{"compound": "Ti8Ir", "space_group": "I4/mmm", "method": "PET-OMat-S (machine-learned potential)", "formation energy [eV per atom]": -0.19}
{"compound": "Co3Ag7", "space_group": "C2/m", "method": "r2SCAN", "formation energy [eV per atom]": 0.16}
{"compound": "Cu2Ag2Pt3", "space_group": "C2/m", "method": "LDA", "remark": "doubtful: it includes the strain energy of another functional's geometry", "formation energy [eV per atom]": 0.00}
{"compound": "InPt2U2", "space_group": "P4/mbm", "method": "HSE06", "remark": "not the ground state; doubtful: it includes the strain energy of another functional's geometry", "formation energy [eV per atom]": -1.06}
{"compound": "PbMn4Sr2Si3", "space_group": "Amm2", "method": "optB86b-vdW", "remark": "doubtful: it includes the strain energy of another functional's geometry", "formation energy [eV per atom]": -0.19}
{"compound": "Hg2Pb2SSe3", "space_group": "R3m", "method": "SG4", "formation energy [eV per atom]": -0.19}
{"compound": "InCu3Se2", "space_group": "C2/m", "method": "r2SCAN", "formation energy [eV per atom]": -0.18}
{"compound": "ZrPbN2", "space_group": "R-3m", "method": "LDA", "formation energy [eV per atom]": -1.12}
{"compound": "Sn2Pb2STe3", "space_group": "P4mm", "method": "LDA", "remark": "doubtful: it includes the strain energy of another functional's geometry", "formation energy [eV per atom]": -0.29}
{"compound": "Al3Cu3Ru", "space_group": "R3m", "method": "PBEsol", "formation energy [eV per atom]": -0.14}
{"compound": "Mo2SSe3", "space_group": "Cm", "method": "rev-vdW-DF2", "formation energy [eV per atom]": -0.64}
{"compound": "Pt3BaSi", "space_group": "P4/nmm", "method": "r2SCAN+rVV10", "formation energy [eV per atom]": -0.81}
{"compound": "LaFeGa5", "space_group": "P4/mmm", "method": "LDA", "remark": "not the ground state; doubtful: it includes the strain energy of another functional's geometry", "formation energy [eV per atom]": -0.40}
{"compound": "Co3Ge2Te2", "space_group": "R-3m", "method": "LDA", "remark": "doubtful: it includes the strain energy of another functional's geometry", "formation energy [eV per atom]": 0.11}
{"compound": "KCsSb3", "space_group": "Fmmm", "method": "TPSS", "remark": "doubtful: it includes the strain energy of another functional's geometry", "formation energy [eV per atom]": -0.37}
{"compound": "MgPd2Ag", "space_group": "F-43m", "method": "optB88-vdW", "formation energy [eV per atom]": -0.40}
{"compound": "Bi2NiMn6", "space_group": "P-62m", "method": "HSE06", "remark": "not the ground state; doubtful: it relaxed to a cell whose proportions differ from the given one's by over 8%", "formation energy [eV per atom]": -0.02}
{"compound": "μ-Co6Nb7", "method": "MACE-MPA-0 (machine-learned potential)", "formation energy [eV per atom]": -0.19}
{"compound": "SrZnSi", "space_group": "P-6m2", "method": "HSE06", "formation energy [eV per atom]": -0.42}
{"compound": "η-Ni3Ti", "method": "LDA", "formation energy [eV per atom]": -0.54, "experimental value": "formation enthalpy -140.16 kJ/mol (298 K)"}
{"compound": "Sb4Se3", "space_group": "R-3m", "method": "rSCAN", "remark": "doubtful: it includes the strain energy of another functional's geometry", "formation energy [eV per atom]": -0.18}
{"compound": "V2RbS2O", "space_group": "P4/mmm", "method": "r2SCAN+D3(BJ)-ATM", "formation energy [eV per atom]": -1.82}
{"compound": "Cu2TlCsI4", "space_group": "I222", "method": "r2SCAN", "formation energy [eV per atom]": -0.80}
{"compound": "YSc2P3", "space_group": "I4/mmm", "method": "r2SCAN", "formation energy [eV per atom]": -1.72}
{"compound": "Ru2PtCoSi5", "space_group": "P3m1", "method": "OFR2", "remark": "doubtful: it includes the strain energy of another functional's geometry", "formation energy [eV per atom]": -0.29}
{"compound": "Zn4CoPtScLa", "space_group": "Amm2", "method": "PBEsol", "formation energy [eV per atom]": -0.40}
{"compound": "Al6Co5Ag", "space_group": "Cmmm", "method": "HSE06", "remark": "doubtful", "formation energy [eV per atom]": -0.43}
{"compound": "Ga2Au2ScMg2", "space_group": "R-3m", "method": "r2SCAN", "formation energy [eV per atom]": -0.59}
{"compound": "Ba3Al3CdAu4", "space_group": "Cm", "method": "PBEsol", "formation energy [eV per atom]": -0.56}
{"compound": "NiRuSc2", "space_group": "Fm-3m", "method": "HSE06", "remark": "doubtful: it includes the strain energy of another functional's geometry", "formation energy [eV per atom]": -0.69}
{"compound": "ZnMgBa2As4", "space_group": "I-4m2", "method": "PET-MAD-S 1.6 (machine-learned potential)", "formation energy [eV per atom]": -0.95}
{"compound": "CsCdH3", "space_group": "Pm-3m", "method": "PBEsol", "formation energy [eV per atom]": -0.06}